First-principles data

| crystal | functional | remark | result |
|---|---|---|---|
| B0.342C0.658:H glass (27 at.% H, mass density 2.007 g cm⁻³) | r2SCAN+rVV10 | a learned potential made the glass; this method failed its lab check; its conductivities tend to be low | Allen-Feldman thermal conductivity (100 K) 0.388 W/(m K); Allen-Feldman thermal conductivity (150 K) 0.656 W/(m K); Allen-Feldman thermal conductivity (200 K) 0.898 W/(m K); Allen-Feldman thermal conductivity (250 K) 1.10 W/(m K); Allen-Feldman thermal conductivity (400 K) 1.51 W/(m K); Allen-Feldman thermal conductivity (500 K) 1.67 W/(m K) |
| an amorphous solid of 71.0% In2O3, 29.0% ZnO by moles | r2SCAN+rVV10 | a learned potential made the glass; this method failed its lab check; its conductivities tend to be low | Allen-Feldman thermal conductivity (600 K) 0.913 W/(m K) |
| germanium-arsenic-selenium glass (18 at.% Ge, 27 at.% As and 55 at.% Se) | r2SCAN+rVV10 | a learned potential made the glass; this method failed its lab check; its conductivities tend to be low | Allen-Feldman thermal conductivity (100 K) 0.129 W/(m K); Allen-Feldman thermal conductivity (150 K) 0.138 W/(m K); Allen-Feldman thermal conductivity (200 K) 0.142 W/(m K); Allen-Feldman thermal conductivity (250 K) 0.144 W/(m K); Allen-Feldman thermal conductivity (400 K) 0.146 W/(m K); Allen-Feldman thermal conductivity (500 K) 0.147 W/(m K) |
| Si22.1B11Al2.5O64.4 glass | r2SCAN+rVV10 | a learned potential made the glass; this method failed its lab check; its conductivities tend to be low | Allen-Feldman thermal conductivity (100 K) 0.400 W/(m K); Allen-Feldman thermal conductivity (150 K) 0.551 W/(m K); Allen-Feldman thermal conductivity (200 K) 0.660 W/(m K); Allen-Feldman thermal conductivity (250 K) 0.741 W/(m K); Allen-Feldman thermal conductivity (400 K) 0.892 W/(m K); Allen-Feldman thermal conductivity (500 K) 0.950 W/(m K) |
| Hf19.1Zr16.9O48N16 glass | r2SCAN+rVV10 | a learned potential made the glass; this method failed its lab check; its conductivities tend to be low | Allen-Feldman thermal conductivity (100 K) 0.426 W/(m K); Allen-Feldman thermal conductivity (150 K) 0.594 W/(m K); Allen-Feldman thermal conductivity (200 K) 0.719 W/(m K); Allen-Feldman thermal conductivity (250 K) 0.810 W/(m K); Allen-Feldman thermal conductivity (400 K) 0.954 W/(m K); Allen-Feldman thermal conductivity (500 K) 0.998 W/(m K) |
| amorphous Hf53Ti47 oxide | r2SCAN+rVV10 | a learned potential made the glass; this method failed its lab check; its conductivities tend to be low | Allen-Feldman thermal conductivity (600 K) 1.10 W/(m K) |
| ITZO glass (Zn:In:Sn = 75:17:8) | r2SCAN+rVV10 | a learned potential made the glass; this method failed its lab check; its conductivities tend to be low | Allen-Feldman thermal conductivity (600 K) 0.881 W/(m K) |
| Hf18.2Ta11.1Ba3.3O67.4 glass | r2SCAN+rVV10 | a learned potential made the glass; this method failed its lab check; its conductivities tend to be low | Allen-Feldman thermal conductivity (100 K) 0.370 W/(m K); Allen-Feldman thermal conductivity (150 K) 0.501 W/(m K); Allen-Feldman thermal conductivity (200 K) 0.601 W/(m K); Allen-Feldman thermal conductivity (250 K) 0.674 W/(m K); Allen-Feldman thermal conductivity (400 K) 0.796 W/(m K); Allen-Feldman thermal conductivity (500 K) 0.835 W/(m K) |
| indium-germanium-tellurium glass (12 at.% In, 11 at.% Ge and 77 at.% Te) | r2SCAN+rVV10 | a learned potential made the glass; this method failed its lab check; its conductivities tend to be low | Allen-Feldman thermal conductivity (600 K) 0.136 W/(m K) |
| amorphous B70P30 oxide | r2SCAN+rVV10 | a learned potential made the glass; this method failed its lab check; its conductivities tend to be low | Allen-Feldman thermal conductivity (600 K) 0.987 W/(m K) |
| La14Ta12.3Al8.8O64.9 glass | r2SCAN+rVV10 | a learned potential made the glass; this method failed its lab check; its conductivities tend to be low | Allen-Feldman thermal conductivity (600 K) 0.845 W/(m K) |
| gallium-antimony-tellurium glass (12 at.% Ga, 50 at.% Sb and 38 at.% Te) | r2SCAN+rVV10 | a learned potential made the glass; this method failed its lab check; its conductivities tend to be low | Allen-Feldman thermal conductivity (600 K) 0.153 W/(m K) |
| amorphous Si37Ti32Nb31 oxide | r2SCAN+rVV10 | a learned potential made the glass; this method failed its lab check; its conductivities tend to be low | Allen-Feldman thermal conductivity (600 K) 1.01 W/(m K) |
| Hf20.5Sc18.9O43N17.6 glass | r2SCAN+rVV10 | a learned potential made the glass; this method failed its lab check; its conductivities tend to be low | Allen-Feldman thermal conductivity (600 K) 1.00 W/(m K) |
| Zn14.6Sn12.1Ga11.7In2O59.5 glass | r2SCAN+rVV10 | a learned potential made the glass; this method failed its lab check; its conductivities tend to be low | Allen-Feldman thermal conductivity (100 K) 0.452 W/(m K); Allen-Feldman thermal conductivity (150 K) 0.599 W/(m K); Allen-Feldman thermal conductivity (200 K) 0.699 W/(m K); Allen-Feldman thermal conductivity (250 K) 0.769 W/(m K); Allen-Feldman thermal conductivity (400 K) 0.876 W/(m K); Allen-Feldman thermal conductivity (500 K) 0.909 W/(m K) |
| Y17.1Hf9.8Ta8O65.2 glass | r2SCAN+rVV10 | a learned potential made the glass; this method failed its lab check; its conductivities tend to be low | Allen-Feldman thermal conductivity (100 K) 0.415 W/(m K); Allen-Feldman thermal conductivity (150 K) 0.568 W/(m K); Allen-Feldman thermal conductivity (200 K) 0.679 W/(m K); Allen-Feldman thermal conductivity (250 K) 0.757 W/(m K); Allen-Feldman thermal conductivity (400 K) 0.879 W/(m K); Allen-Feldman thermal conductivity (500 K) 0.916 W/(m K) |
| germanium-silicon-arsenic-selenium glass (21 at.% Ge, 18 at.% Si, 27 at.% As and 34 at.% Se) | r2SCAN+rVV10 | a learned potential made the glass; this method failed its lab check; its conductivities tend to be low | Allen-Feldman thermal conductivity (100 K) 0.165 W/(m K); Allen-Feldman thermal conductivity (150 K) 0.178 W/(m K); Allen-Feldman thermal conductivity (200 K) 0.184 W/(m K); Allen-Feldman thermal conductivity (250 K) 0.187 W/(m K); Allen-Feldman thermal conductivity (400 K) 0.190 W/(m K); Allen-Feldman thermal conductivity (500 K) 0.191 W/(m K) |
| germanium-selenium glass (19 at.% Ge and 81 at.% Se) | r2SCAN+rVV10 | a learned potential made the glass; this method failed its lab check; its conductivities tend to be low | Allen-Feldman thermal conductivity (600 K) 0.131 W/(m K) |
| Bi22.3Ta7.5W4.5O65.7 glass | r2SCAN+rVV10 | a learned potential made the glass; this method failed its lab check; its conductivities tend to be low | Allen-Feldman thermal conductivity (600 K) 0.589 W/(m K) |
| amorphous Si56La36Ti8 oxide | r2SCAN+rVV10 | a learned potential made the glass; this method failed its lab check; its conductivities tend to be low | Allen-Feldman thermal conductivity (100 K) 0.361 W/(m K); Allen-Feldman thermal conductivity (150 K) 0.473 W/(m K); Allen-Feldman thermal conductivity (200 K) 0.549 W/(m K); Allen-Feldman thermal conductivity (250 K) 0.603 W/(m K); Allen-Feldman thermal conductivity (400 K) 0.698 W/(m K); Allen-Feldman thermal conductivity (500 K) 0.732 W/(m K) |
| amorphous Si94Y6 oxynitride with 48% N | r2SCAN+rVV10 | a learned potential made the glass; this method failed its lab check; its conductivities tend to be low | Allen-Feldman thermal conductivity (600 K) 1.32 W/(m K) |
| amorphous Sn69In19Ga12 oxide | r2SCAN+rVV10 | a learned potential made the glass; this method failed its lab check; its conductivities tend to be low | Allen-Feldman thermal conductivity (600 K) 0.922 W/(m K) |
| germanium-tellurium-selenium glass (49 at.% Ge, 33 at.% Te and 18 at.% Se) | r2SCAN+rVV10 | a learned potential made the glass; this method failed its lab check; its conductivities tend to be low | Allen-Feldman thermal conductivity (100 K) 0.166 W/(m K); Allen-Feldman thermal conductivity (150 K) 0.175 W/(m K); Allen-Feldman thermal conductivity (200 K) 0.179 W/(m K); Allen-Feldman thermal conductivity (250 K) 0.180 W/(m K); Allen-Feldman thermal conductivity (400 K) 0.182 W/(m K); Allen-Feldman thermal conductivity (500 K) 0.183 W/(m K) |
| BN glass (mass density 2.735 g cm⁻³) | r2SCAN+rVV10 | a learned potential made the glass; this method failed its lab check; its conductivities tend to be low | Allen-Feldman thermal conductivity (600 K) 2.98 W/(m K) |
| germanium-tellurium-selenium glass (46 at.% Ge, 41 at.% Te and 13 at.% Se) | r2SCAN+rVV10 | a learned potential made the glass; this method failed its lab check; its conductivities tend to be low | Allen-Feldman thermal conductivity (100 K) 0.150 W/(m K); Allen-Feldman thermal conductivity (150 K) 0.157 W/(m K); Allen-Feldman thermal conductivity (200 K) 0.160 W/(m K); Allen-Feldman thermal conductivity (250 K) 0.161 W/(m K); Allen-Feldman thermal conductivity (400 K) 0.163 W/(m K); Allen-Feldman thermal conductivity (500 K) 0.163 W/(m K) |
| Al20.6Zr9.6Hf6.6O63.2 glass | r2SCAN+rVV10 | a learned potential made the glass; this method failed its lab check; its conductivities tend to be low | Allen-Feldman thermal conductivity (600 K) 1.25 W/(m K) |
| amorphous Zn78In14Sn8 oxide | r2SCAN+rVV10 | a learned potential made the glass; this method failed its lab check; its conductivities tend to be low | Allen-Feldman thermal conductivity (100 K) 0.473 W/(m K); Allen-Feldman thermal conductivity (150 K) 0.600 W/(m K); Allen-Feldman thermal conductivity (200 K) 0.684 W/(m K); Allen-Feldman thermal conductivity (250 K) 0.741 W/(m K); Allen-Feldman thermal conductivity (400 K) 0.825 W/(m K); Allen-Feldman thermal conductivity (500 K) 0.850 W/(m K) |
| SiC0.065N0.234 glass (mass density 2.630 g cm⁻³) | r2SCAN+rVV10 | a learned potential made the glass; this method failed its lab check; its conductivities tend to be low | Allen-Feldman thermal conductivity (600 K) 0.923 W/(m K) |
| IZO glass (In:Zn = 71:29) | r2SCAN+rVV10 | a learned potential made the glass; this method failed its lab check; its conductivities tend to be low | Allen-Feldman thermal conductivity (100 K) 0.471 W/(m K); Allen-Feldman thermal conductivity (150 K) 0.612 W/(m K); Allen-Feldman thermal conductivity (200 K) 0.707 W/(m K); Allen-Feldman thermal conductivity (250 K) 0.772 W/(m K); Allen-Feldman thermal conductivity (400 K) 0.867 W/(m K); Allen-Feldman thermal conductivity (500 K) 0.895 W/(m K) |
| germanium-antimony-selenium glass (35 at.% Ge, 26 at.% Sb and 39 at.% Se) | r2SCAN+rVV10 | a learned potential made the glass; this method failed its lab check; its conductivities tend to be low | Allen-Feldman thermal conductivity (100 K) 0.165 W/(m K); Allen-Feldman thermal conductivity (150 K) 0.174 W/(m K); Allen-Feldman thermal conductivity (200 K) 0.178 W/(m K); Allen-Feldman thermal conductivity (250 K) 0.180 W/(m K); Allen-Feldman thermal conductivity (400 K) 0.182 W/(m K); Allen-Feldman thermal conductivity (500 K) 0.183 W/(m K) |
| amorphous Ta57Hf29Al14 oxide | r2SCAN+rVV10 | a learned potential made the glass; this method failed its lab check; its conductivities tend to be low | Allen-Feldman thermal conductivity (100 K) 0.358 W/(m K); Allen-Feldman thermal conductivity (150 K) 0.486 W/(m K); Allen-Feldman thermal conductivity (200 K) 0.582 W/(m K); Allen-Feldman thermal conductivity (250 K) 0.654 W/(m K); Allen-Feldman thermal conductivity (400 K) 0.779 W/(m K); Allen-Feldman thermal conductivity (500 K) 0.821 W/(m K) |
| antimony-selenium glass (34 at.% Sb and 66 at.% Se) | r2SCAN+rVV10 | a learned potential made the glass; this method failed its lab check; its conductivities tend to be low | Allen-Feldman thermal conductivity (100 K) 0.153 W/(m K); Allen-Feldman thermal conductivity (150 K) 0.162 W/(m K); Allen-Feldman thermal conductivity (200 K) 0.166 W/(m K); Allen-Feldman thermal conductivity (250 K) 0.168 W/(m K); Allen-Feldman thermal conductivity (400 K) 0.170 W/(m K); Allen-Feldman thermal conductivity (500 K) 0.171 W/(m K) |